Calculated properties

r2SCAN+rVV10 run on MFM capacitor at V = 0 (film: Pca21 Hf0.5Zr0.5O2 (001), both electrodes: Mo (110)), 8 cation planes thick, ordered alloy, bcc Mo strained to fit the film, abrupt single-domain model, polarization counted from cubic fluorite, polarized from bottom to top, with one added H atom in the bottom electrode, one per 79 Å², neutral cell, planes counted from the interface that the polarization points away from (remark: not checked against measurements) finished: average Bader charge of the cations in cation plane 7 = 2.66 e, average Bader charge of the cations in cation plane 8 = 2.27 e
r2SCAN+rVV10 run on wurtzite-phase Al0.67Sc0.33N(0001) layer between two molybdenum (110) contacts held at the same potential, 8 cation planes thick, ordered alloy with zigzag chains of the rarer cation, bcc Mo strained to fit the film, abrupt single-domain model, with Sc in place of all the outermost cations at its top interface, polarized away from the top interface, planes counted from the interface that the polarization points away from (remark: not checked against measurements) finished: average Bader charge of the cations in cation plane 7 = 2.22 e, average Bader charge of the cations in cation plane 8 = 2.01 e
r2SCAN+rVV10 run on a shorted capacitor of wurtzite Al0.67Sc0.33N (0001) between Ti-ended TiN(111) electrodes, 8 cation planes thick, ordered alloy with zigzag chains of the rarer cation, rock-salt TiN strained to fit the film, single domain, with Si in place of all the outermost cations at its top interface, polarized toward the top interface, planes counted from the interface that the polarization points away from (remark: not checked against measurements; the electrode is strained by up to 5.6%) finished: average Bader charge of the cations in cation plane 7 = 2.25 e, average Bader charge of the cations in cation plane 8 = 1.16 e
r2SCAN+rVV10 run on ferroelectric Pca2_1 HfO2(001) film sandwiched between N-terminated HfN(111) electrodes under short-circuit conditions, monodomain film 8 cation layers thick, rock-salt HfN strained into registry with it, atomically sharp interfaces, cubic fluorite taken as zero polarization, layer count starting next to the electrode that P points away from (remark: not checked against measurements; the electrode is strained by up to 5.8%; an electrode reconstructed) finished: average Bader charge of the cations in cation plane 7 = 2.64 e, average Bader charge of the cations in cation plane 8 = 2.53 e
r2SCAN+rVV10 run on wurtzite-phase Al0.67Sc0.33N(0001) layer between two platinum (111) contacts held at the same potential, 8 cation planes thick, ordered alloy with zigzag chains of the rarer cation, fcc Pt strained to fit the film, abrupt single-domain model, with Sc in place of all the outermost cations at its top interface, polarized away from the top interface, planes counted from the interface that the polarization points away from (remark: not checked against measurements) finished: average Bader charge of the cations in cation plane 7 = 2.23 e, average Bader charge of the cations in cation plane 8 = 2.19 e